Crystal, Functional, Remark, N-H bond length within the adsorbate [Å]
Hf(NH)F on the Hf/N-terminated (100) surface of HfN, rev-vdW-DF2, -, 1.02
Mo(NH2)(HI)I on Mo/N-terminated β-Mo2N(001), rev-vdW-DF2, "some starts fell apart, so it may be short-lived", 1.03
Ti(NH)Br2 on the N/Ti-terminated (100) surface of TiN, rev-vdW-DF2, -, 1.02
CH2C(CH2)NH adsorbed on the Si-terminated CoSi2(111) surface, rev-vdW-DF2, -, 1.03
Ta(HF)(NH)_ad on N-term. ε-TaN(10-11), rev-vdW-DF2, "some starts fell apart, so it may be short-lived", 1.03